First-principles data

We ran HSE06 on cadmium beryllium mercury telluride (CdBe2HgTe4) in I-4, #82 (remark: doubtful) and found that its mean electron mass is 0.19 m_e.
We ran LDA+U on PbMnBr4 in P2/m and found that its mean electron mass is 0.49 m_e.
When lithium zinc germanate in Pmn2_1, #31 is calculated with r2SCAN+rVV10, the mean electron mass is 0.39 m_e.
We ran r²SCAN on Al3GaAs3Sb in Cm and found that its mean electron mass is 0.18 m_e.